Computed values

At the rSCAN level, Ga3RhCa (I4mm) shows a density of states within about 0.2 eV of the Fermi level of 0.481 states/eV per atom.